Calculated properties

Within LAK on r2SCAN geometries, an O atom (bonded to 3 In and 1 Zn; 3.14 Å from the defect) at interstitial H (charge -1; as a hydroxyl; nearest metals Zn at 2.4 Å, Zn at 2.5 Å, Zn at 2.7 Å, In at 3.2 Å and Ga at 3.3 Å) in low-density non-crystalline InGaZnO4 (mass density 5.53 g/cm³) (remark: such values missed their lab check; a learned potential made the glass; it may ionize in a larger cell; metals trap two of the electrons, and in HSE06 such forms are almost never as stable as charge +1; includes a lasting rearrangement of the glass) is found to have a quadrupole coupling C_Q of ¹⁷O of -2.74 MHz.
the reaction Ru(chd)(CO)3* → Ru(cyclo[CH2CHCHCHCHCH])(CO)3* + H* on Ru(0001) precovered with 7.5 O per nm² (1.59 nm² cell, chd: 1,3-cyclohexadiene) was studied in harmonic transition-state theory on RPBE//rev-vdW-DF2 (remark: may be too fast, as any rise to the separated fragments isn't counted), where its log10 of the forward rate constant in s⁻¹ (200 °C) equals -1.5, its log10 of the forward rate constant in s⁻¹ (300 °C) equals 1.3, its log10 of the forward rate constant in s⁻¹ (400 °C) equals 3.3 and its log10 of the reaction probability per collision from the gas (300 °C, if the layer doesn't block it) equals -19.5.
Within HSE06 on r2SCAN geometries, an In atom (neighbours O at 2.15, 2.17, 2.27, 2.28 and 2.31 Å; H at 1.80 Å; nearest metal In at 3.04 Å; 1.8 Å from the defect) at interstitial H (charge -1; as H on metal; nearest metals In at 1.8 Å, Zn at 2.3 Å, In at 2.8 Å, Zn at 3.0 Å and Zn at 3.1 Å) in amorphous In-Ga-Zn-O (In:Ga:Zn = 4:2:3) (remark: such values missed their lab check, which had only other elements; a learned potential made the glass; usually not the lowest form at this charge; the sign means little, as η is near 1) is found to have a quadrupole coupling C_Q of ¹¹⁵In of 242 MHz and a field-gradient asymmetry η of 0.91.
Within ωB97M-V/SMD//B3LYP-D4 with no outer waters, the [Zr(H2NSO3)(OH)3(H2O)3] species in an aqueous medium (capped octahedral, singlet, ligand bound by 1 sulfuryl O; ligand, in any protonation state: sulfamate) is found to have an intrinsic atomic orbital charge on Zr of 1.72 e, an intrinsic atomic orbital charge on the H2NSO3 ligand of -0.66 e, a mean intrinsic atomic orbital charge per water ligand of 0.15 e, a mean intrinsic atomic orbital charge per hydroxide ligand of -0.50 e and an intrinsic atomic orbital charge on the most positive H of 0.434 e.